{"formula": "TiSnN2H2", "sg": "P4mm", "xc": "r2SCAN", "atomic volume [Å³/atom]": 11}
{"formula": "CoNb6", "sg": "#139", "xc": "r2SCAN", "atomic volume [Å³/atom]": 17}